{"compound": "single tantalum atom adsorbed on the Si/Ta-terminated (101) face of Ta2Si in the CuAl2 structure", "system": "non-reconstructed surface, lowest-γ termination", "method": "DFT-r2SCAN", "remark": "this method missed its lab check on pure metals' adatoms; its lowest form is Ta on Si's site plus Si adatom; this ideal face wouldn't be stable in equilibrium", "migration energy barrier in the [-1-11] direction [eV]": 1.61, "activation energy for diffusion along [-1-11] (formation + migration), stoichiometric crystal at 300 °C [eV]": 1.92, "energy barrier for migration parallel to [-1-11] from the lowest metastable minimum on the path [eV]": 1.37}
{"compound": "Ta", "space_group": "Im-3m", "system": "Si diffusion via vacancies, occupying the Ta lattice site, associated with a missing Ta atom", "method": "RPBE on r2SCAN geometries", "remark": "not checked against measurements", "3D migration barrier [eV]": 0.85, "peak energy of the highest impurity–vacancy exchange step, measured from the most strongly bound impurity–vacancy pair [eV]": 0.68, "binding energy of the solute–vacancy pair (positive values mean binding) [eV]": 0.55}